Task: estimate the MACE-MPA-0 (machine-learned potential) result for OsNbLi2O6 (R-3).
Answer: elastic constant C44 80.97 GPa

Task: estimate the PET-OMat-S (machine-learned potential) result for Ni4FeMn3 (P4/mmm).
Answer: elastic constant C44 101.2 GPa, Poisson's ratio (Hill average) 0.330, longitudinal speed of sound in a polycrystal 5.276 km/s, transverse speed of sound in a polycrystal 2.655 km/s and elastic Debye temperature 387.2 K

Task: estimate the PET-MAD-S 1.6 (machine-learned potential) result for TaSnSi8C10 (R3m).
Answer: elastic constant C44 114.0 GPa

Q: What does PET-OMat-S (machine-learned potential) give for Ni2Co3Si10 (I4/mmm)?
A: The elastic constant C44 is 67.31 GPa, the Poisson's ratio (Hill average) is 0.344, the longitudinal speed of sound in a polycrystal is 6.776 km/s, the transverse speed of sound in a polycrystal is 3.303 km/s and the elastic Debye temperature is 471.1 K.